## monoclinic Sr2ZnSi (P21/m, no. 11)
r²SCAN results
remark: metallic, and in good metals electrons carry most of the heat
bulk over shear modulus: 1.43
longitudinal sound speed: 4.24 km/s
transverse sound speed: 2.55 km/s
mean sound speed: 2.82 km/s
Debye temperature: 272 K
minimum lattice thermal conductivity: 0.54 W/(m K)

## triclinic C12H10Br3N2Sb (P-1, no. 2)
r2SCAN+rVV10 results
bulk over shear modulus: 2.41
longitudinal sound speed: 3.29 km/s
transverse sound speed: 1.70 km/s
mean sound speed: 1.91 km/s
Debye temperature: 243 K
minimum lattice thermal conductivity: 0.68 W/(m K)